First-principles data

- aqueous species Sn(C₃H₂O₄)(OH)⁻, trigonal pyramidal, singlet, ligand bound by 2 carboxyl O; ligand, in any protonation state: malonate: B3LYP-D4/C-PCM with 12 explicit outer waters mean bond length from Sn to the ligand's carboxyl O 2.220 Å, mean bond length from Sn to hydroxide 2.093 Å, number of hydrogen bonds donated to the outer waters 1, number of hydrogen bonds accepted from the outer waters 7
- hydroxylated (101) face of α-cristobalite SiO₂ with 4.9 OH nm⁻² present as single silanols, band of the O-H stretch of OH bonded to Si (one mode per cell) at the reacting site after the step Mg-O-H* + HfCl4 → Mg-O-HfCl3* + HCl (earlier: MgCp2 binds at O-H and loses Cp as CpH, then H2O replaces the grafted group's Cp with OH, releasing CpH), 1.6 nm² supercell: rev-vdW-DF2 (remark: not checked against measurements; the product may have lower forms) infrared intensity (per cell, field normal to the surface) 38 km/mol
- N1 V1 in No. 225, under uniaxial tension along [110], all other stress components relaxed: DFT-r2SCAN (remark: in r2SCAN the structure is unstable, or nearly so, even before it's strained) transverse strain (along [001], at 30% tensile strain) -6.0 %, transverse strain (along [001], at 32.5% tensile strain) -6.5 %, transverse strain (along [001], at 35% tensile strain) -6.8 %, transverse strain (along [001], at 37.5% tensile strain) -7.2 %, transverse strain (along [001], at 40% tensile strain) -7.5 %, transverse strain (along [001], at 42.5% tensile strain) -7.8 %
- bare Ge(100) slab with p(2×2) dimer buckling, C atom (in C5H5Mg; bonded to H, 2 C and Mg; one of 5 alike) of the adsorbed product of the step MgCp2 → Mg(C5H5)* + C5H5*, at a coverage of 0.78/nm²: r²SCAN on r²SCAN+rVV10 geometries (remark: the product may have lower forms) Bader charge of C (ground state) -0.24 e, Bader charge of C (with the core hole, counting its charge) -1.30 e, adsorbate's gain of Bader electrons with the core hole (which overstates the charge transfer) 0.19, range of the initial-state C 1s shifts over the like atoms (highest less lowest) 0.07 eV
- pristine AlN(10-10), band of the symmetric C-H stretch of CH3 bonded to Al and Si (one mode per cell) at the reacting site after the step SiMe3(NMe2) → SiMe3* + NMe2*, 0.9 nm² supercell: r²SCAN+rVV10 (remark: not checked against measurements; the product may have lower forms) infrared intensity (per cell, field normal to the surface) 3.2 km/mol
- clean Rh(111) surface, C atom (bonded to 3 H and N; one of 9 alike) of intact adsorbed Ta(NMe2)5, at a coverage of 1.01/nm²: RPBE ΔSCF on r²SCAN+rVV10 geometries (remark: not checked against measurements; at best metastable, as a reacted form is lower; the hole is probably overscreened in this small cell; a charge-transfer final state, so the main line may lie higher) core-level C 1s binding-energy shift (relative to C bonded to 3 H and N in gaseous Ta(NMe2)5, after adding the adsorbate-free surface's work function) 0.03 eV
- loss of one I atom from adsorbed MoO₂I₂ to the Mo(321) surface, leaving MoO₂I* and I*, at a boron precoverage of 16.2 atoms per nm², 1.11 nm² surface supercell: r²SCAN+rVV10//rev-vdW-DF2 (remark: the same calculation in rev-vdW-DF2 missed its lab check on clean surfaces' barriers; it may split as it lands; the search may have missed a lower arrangement of the layer; no saddle was found on the path) energy of the proposed path's top above the adsorbed reactant 0.22 eV
- the aqueous oxidation of the Si-Ge bond of Si(OH)2F-GeH3 (a cluster model of SiGe) by H2O2, 3 further explicit waters, etchant at 1 mol/L, multistep oxidation: ωB97M-V/SMD//B3LYP-D4 (remark: this method missed its lab check) Gibbs energy of the reactant complex relative to the separated reactants (25 °C) 18.7 kJ/mol, Gibbs energy of the intermediate relative to the separated reactants (adduct, 25 °C) 57.2 kJ/mol, Gibbs energy of the second transition state relative to the separated reactants (Ge-O forms, Si-Ge breaks, O-O breaks and H transfer, 25 °C) 85.2 kJ/mol, Gibbs energy of the product complex relative to the separated reactants (25 °C) -457.8 kJ/mol
- hydroxylated α-Al₂O₃(0001) slab carrying 15.3 bridging OH groups per square nanometer of surface, C atom (bonded to 2 H, O and C; one of 5 alike) of intact adsorbed Ta(OEt)5, at a coverage of 0.73/nm²: r²SCAN ΔSCF on r²SCAN+rVV10 geometries (remark: its lab check passed, but had no case like this) core-level C 1s binding energy (from the vacuum level of the adsorbate-free surface, calibrated to one measured line) 290.72 eV
- 4H-SiC in No. 186, Ru_Si, 4H polytype, charge +1, spin 1/2, on the hexagonal site of Si, about C1 symmetry, nucleus: Si with 4 C at 1.87 to 1.92 Å, 3.1 Å from the atom with the most spin: DD-PBE0 on HSE06 geometries (remark: sensitive to the k-mesh; the isotropic part lacks core polarization) isotropic ²⁹Si hyperfine coupling a -31.0 MHz, axial ²⁹Si hyperfine coupling b (A∥ = a + 2b) -3.99 MHz
- gas-phase reaction HfCpCl3 + B(OH)(OSiH3)2 → Hf(OB(OSiH3)2)Cl3 + CpH, second reactant: a molecular model of boron's hydroxyl; surface modeled: silica: r²SCAN-D4//ωB97X-D3(BJ) (remark: not checked against measurements; another of the model's groups binds in the highest saddle, which may lie too low; part of the path wasn't followed, so the barrier may be higher) activation enthalpy at 298 K (from separated reactants, singlet path) 47.7 kJ/mol
- Ti in No. 194, freestanding 0.51 nm thick membrane with (10-10) surface orientation, made, 4 atomic planes, top and bottom Ti-terminated and truncated 0.85 Å above the next plane, [0001] transport at 300 K: DFT-r2SCAN (remark: not checked against measurements; a lower magnetic state may have been missed; magnetic here, unlike the bulk, perhaps spuriously; functionals differ widely on its moments) ballistic conductance per width (Fermi level shifted by -0.2 eV) 5.76 G₀/nm, ballistic conductance per width (Fermi level shifted by -0.1 eV) 6.81 G₀/nm, ballistic conductance per width (Fermi level shifted by +0.1 eV) 5.62 G₀/nm, ballistic conductance per width (Fermi level shifted by +0.2 eV) 5.49 G₀/nm